Compound & Space group & Method & Formation energy [eV per atom] \\
\hline
Na8 O18 Si7 & R-3c & r²SCAN & -2.7 \\
Mg2Rh4GaGe & P4/mmm & r²SCAN & -0.7 \\
K1 Sc3 Se4 & P6$_{3}$/mmc & r²SCAN & -1.8 \\
Co3 Ni2 O8 & C2/m & r²SCAN & -1.2 \\